Calculated properties

a mean-field microkinetic model on r2SCAN+rVV10//rev-vdW-DF2 (worse than guessing on published processes) predicts that thermal ALD of Ru on Ru(10-11) using Ru(chd)(CO)3 and HCOOH (doses: 10 Pa for 2 s then 100 Pa for 10 s, with 5 s purges, chd: 1,3-cyclohexadiene) (remark: this model missed its lab check; the precursor already loosens a ligand as it lands; the model has no sink for the precursor's carbon, so any that stays limits growth; unlimited, CVD-like growth from an endless supply of gas) has a net areal density of Ru atoms added per cycle at 100 °C of 0.35 atoms/nm² and a net areal density of Ru atoms added per cycle at 200 °C of 300 atoms/nm².